First-principles data

In7P4As3 (space group Cm)
functional: r2SCAN
E_form: -0.38 eV/atom

CaLaS2 (space group P4/mmm), (110)-oriented surface, film 14.3 angstroms in thickness
functional: r²SCAN+SOC
surface energy γ: 0.61 J/m^2

HfSi2O6 (space group C2/c), neutral vacancy on the O sublattice (V_O) (site 1 of 3), 36-atom cell, chemical potentials of the pure elements
functional: PBEsol
E_form: 6.25 eV

Sc5Ge3 (space group P63/mcm), substitutional vanadium on the Ge site, on 1 of 12 sublattice sites
functional: r2SCAN
cell parameter a: 7.968 angstrom
cell parameter along the c axis: 5.876 angstrom
avg. dopant–NN distance (11 neighbors): 2.975 angstrom
ΔV_atom/V_atom: 0.754 %